According to optB86b-vdW, SiO2 [P21/c] has a hole mass (harmonic mean over directions) of 3.374 m_e.

At the r2SCAN+D3(BJ) level, NaGaSe2 [Ibam] (with the lattice vectors of AgGaSe2) shows a hole mass (harmonic mean over directions) of 0.569 m_e.